DFT results

Calculations on Y6NiRu5 (Cmmm) with r2SCAN yield a states at the Fermi level per eV per atom of its element (Y 4d) of 0.36, a states at the Fermi level per eV per atom of its element (Ni 3d) of 0.44 and a states at the Fermi level per eV per atom of its element (Ru 4d) of 0.50.

With r2SCAN, we obtain for La3Cu4Al4 (I-43m) a states at the Fermi level per eV per atom of its element (La 5d) of 1.08, a states at the Fermi level per eV per atom of its element (La 4f) of 0.072, a states at the Fermi level per eV per atom of its element (Cu 3d) of 0.12 and a states at the Fermi level per eV per atom of its element (Al 3p) of 0.44.

Calculations on BaNi3Al2 (P6/mmm) with r2SCAN yield a states at the Fermi level per eV per atom of its element (Ba 5d) of 0.46, a states at the Fermi level per eV per atom of its element (Ni 3d) of 0.30 and a states at the Fermi level per eV per atom of its element (Al 3p) of 0.24.

With r2SCAN, we obtain for Ba3Zn2Sn7 (Cmmm) a states at the Fermi level per eV per atom of its element (Ba 5d) of 0.33, a states at the Fermi level per eV per atom of its element (Zn 3d) of 0.013, a states at the Fermi level per eV per atom of its element (Sn 5s) of 0.045 and a states at the Fermi level per eV per atom of its element (Sn 5p) of 0.39.